Calculated properties

clean α-Al2O3(0001) surface, O atom (in C5HF6O2; bonded to C, and to Al of the surface; one of 2 alike) of reacted hexafluoroacetylacetone (enol) (split into C5HF6O2 (on Al) and H (on O)), adsorbed at an areal density of 0.73/nm² by r2SCAN on r2SCAN+rVV10 geometries (remark: other products may be lower) → ground-state q_Bader(O) -1.31 e
dried non-crystalline SiO2 with strained, surface-exposed Si and free OH at an areal density of 1.4 nm⁻², O atom (in C2F3O2; bonded to C, and to Si of the surface) of reacted CF3COOH (split into C2F3O2 (on Si) and H (on O)), adsorbed at an areal density of 0.69/nm² by r2SCAN on r2SCAN+rVV10 geometries (remark: one small patch, and a learned potential made the glass; the surface is metastable, as it has a lower form; other products may be lower) → ground-state q_Bader(O) -1.36 e, Q_Bader of O (final state, incl. core-hole charge) -0.77 e, ΔN_Bader of the adsorbate (core-hole state minus ground state, overestimates charge transfer) 0.13
bare GaAs(110), O atom (bonded to C, and to Ga of the surface; accepting an H bond from O) of intact adsorbed acetylacetone (enol), coverage 0.74 per nm² by r2SCAN on r2SCAN+rVV10 geometries → ground-state q_Bader(O) -1.24 e
amorphous HfO2 with 6.7 OH per nm², O atom (bonded to H and C; donating an H bond to O) of intact adsorbed EtCOOH, coverage 0.84 per nm² by r2SCAN on r2SCAN+rVV10 geometries (remark: one small patch, and a learned potential made the glass) → ground-state q_Bader(O) -1.26 e, Q_Bader of O (final state, incl. core-hole charge) -0.75 e, ΔN_Bader of the adsorbate (core-hole state minus ground state, overestimates charge transfer) 0.17
clean a-InGaZnO4 slab, surface O atom (bonded to 3 Zn, and to Ga of the adsorbate; 1.7 Å below the adsorbate-free surface's top heavy atom) beside reacted GaEt3 (split into C4H10Ga (on O) and C2H5 (on Ga)), adsorbed at an areal density of 0.86/nm² by r2SCAN on r2SCAN+rVV10 geometries (remark: one small patch, and a learned potential made the glass; other products may be lower) → ground-state q_Bader(O) -1.26 e, Q_Bader of O (final state, incl. core-hole charge) -0.80 e
Cl–Si(100)(2×1) with one Si–Cl bond per dimer atom, O atom (in C3H6O2; bonded to H and C) of reacted EtCOOH (inserted into a surface Si-Si bond), adsorbed at an areal density of 0.85/nm² by r2SCAN on r2SCAN+rVV10 geometries (remark: other products may be lower) → ground-state q_Bader(O) -1.22 e, Q_Bader of O (final state, incl. core-hole charge) -0.79 e, ΔN_Bader of the adsorbate (core-hole state minus ground state, overestimates charge transfer) 0.25
cubic Y2O3, yttrium–oxygen divacancy (V_{Y}–V_{O}), charge -1, on the Y site with 6 O at 2.25 to 2.33 Å, atom: O with 3 Y at 2.12 to 2.21 Å, 2.6 Å from the defect by r²SCAN → O Bader charge q (ground state) -1.42 e, Δq_Bader(O) relative to the pristine bulk 0.05 e
zincite (ZnO), vacancy–Cu defect pair (V_{O}–Cu_{Zn}), q = +1 by r²SCAN → average Bader charge of 3 O atoms 2.4 Å from the defect center -1.24 e, Bader charge of one Zn atom 2.9 Å from the defect center 1.20 e, Bader charge of one O atom 3.0 Å from the defect center -1.26 e, average Bader charge of 2 Zn atoms 3.0 Å from the defect center 1.20 e, average Bader charge of 3 Zn atoms 3.2 Å from the defect center 1.28 e, Bader charge of one O atom 3.5 Å from the defect center -1.26 e
monoclinic ZrO2, vacancy–Ge defect pair (V_{O}–Ge_{Zr}), charge state 0, at the O site coordinated by 3 Zr at 2.05–2.16 Å by r²SCAN → Bader charge of one O atom 4.0 Å from the defect center -1.37 e, Bader charge of one Zr atom 4.3 Å from the defect center 2.67 e, Bader charge of one O atom 5.0 Å from the defect center -1.30 e, Bader charge of one O atom 5.1 Å from the defect center -1.35 e
c-In2O3, Si–Ge defect pair (Si_{In}–Ge_{In}), charge +2, on the In site with 6 O at 2.13 to 2.23 Å, atom: O with 1 Si at 1.69 Å and 2 In at 2.32 to 2.47 Å, 1.7 Å from the defect by r²SCAN → O Bader charge q (ground state) -1.50 e, Δq_Bader(O) relative to the pristine bulk -0.21 e
RuAl (Pm-3m, cubic), O bound to the Al vacancy, O coordinated by 2 Al and 2 Ru, one Ru displaced from its lattice site onto the Al sublattice by r²SCAN → Bader charge on O -1.45 e, oxygen atomic volume V from Bader partitioning 11.5 Å^3